Relaxed structures from a DFT study of the aqueous equilibrium [Au(C3H4N2)(OH)] + C3H3N2⁻ ⇌ [Au(C3H3N2)2]⁻ + H2O; ligand, in any protonation state: imidazole

They can include metastable forms and fragments. Learned potentials proposed many of the starting structures.

A dissolved species (1 Au, 6 C, 6 H and 4 N atoms, charge -1, singlet), relaxed in B3LYP-D4 in a continuum of water:
17
pbc="F F F"
Au -0.032 0.034 0.078
C 3.392 -1.767 1.726
C 2.298 -1.79 0.883
N 1.649 -0.581 1.029
C 2.375 0.11 1.947
N 3.433 -0.564 2.394
H 4.142 -2.543 1.885
H 1.938 -2.559 0.203
H 2.099 1.115 2.269
C -3.139 1.533 -2.326
C -1.797 1.341 -2.064
N -1.713 0.646 -0.874
C -2.998 0.453 -0.477
N -3.891 0.969 -1.32
H -3.598 2.04 -3.176
H -0.911 1.639 -2.621
H -3.249 -0.076 0.443

A dissolved species (1 Au, 6 C, 6 H and 4 N atoms, charge -1, singlet), relaxed in B3LYP-D4 in a continuum of water:
17
pbc="F F F"
Au 0.007 0.004 0.006
C -0.33 3.612 -2.127
C -0.789 2.718 -1.179
N 0.097 1.659 -1.16
C 1.041 1.961 -2.089
N 0.826 3.128 -2.697
H -0.766 4.566 -2.425
H -1.661 2.752 -0.529
H 1.883 1.3 -2.3
C 0.285 -3.644 2.078
C 0.701 -2.782 1.082
N -0.085 -1.651 1.172
C -0.932 -1.881 2.209
N -0.746 -3.068 2.786
H 0.668 -4.636 2.32
H 1.481 -2.885 0.331
H -1.681 -1.152 2.521

A dissolved species with 12 outer waters (1 Au, 6 C, 30 H, 4 N and 12 O atoms, charge -1, singlet), relaxed in B3LYP-D4 in a continuum of water:
53
pbc="F F F"
Au 2.411 0.104 0.254
C 5.002 -2.33 2.496
C 4.041 -2.158 1.521
N 3.742 -0.81 1.474
C 4.526 -0.227 2.411
N 5.3 -1.105 3.05
H 5.488 -3.247 2.826
H 3.554 -2.879 0.868
H 4.515 0.844 2.612
C 0.061 1.905 -2.735
C 1.269 1.429 -2.27
N 1.068 1 -0.971
C -0.236 1.226 -0.708
N -0.884 1.774 -1.741
H -0.182 2.327 -3.71
H 2.242 1.37 -2.752
H -0.703 0.976 0.243
O 0.122 -1.6 -3.03
H -0.793 -1.65 -3.409
H 0.369 -0.661 -3.087
O 5.948 2.146 5.452
H 6.1 2.624 4.624
H 6.333 1.247 5.296
O -2.565 2.477 1.883
H -1.63 2.251 1.996
H -2.623 2.88 0.978
O -2.469 -1.788 -3.947
H -2.823 -0.981 -3.51
H -2.828 -2.521 -3.398
O -3.45 -3.645 -2.074
H -4.401 -3.815 -2.151
H -3.369 -2.934 -1.393
O 6.921 -0.392 5.053
H 6.339 -0.701 4.276
H 7.827 -0.383 4.708
O -2.948 -1.489 -0.415
H -1.984 -1.691 -0.322
H -3.001 -0.833 -1.151
O -0.299 -2.24 -0.395
H -0.09 -2.004 -1.335
H 0.31 -1.695 0.129
O -5.132 1.701 -0.895
H -4.949 1.186 -0.065
H -6.094 1.801 -0.954
O -4.233 0.324 1.279
H -3.582 1.012 1.556
H -3.709 -0.351 0.79
O -2.903 3.427 -0.677
H -2.222 2.885 -1.151
H -3.747 2.954 -0.836
O -3.218 0.413 -2.436
H -3.992 0.874 -2.045
H -2.432 0.975 -2.21
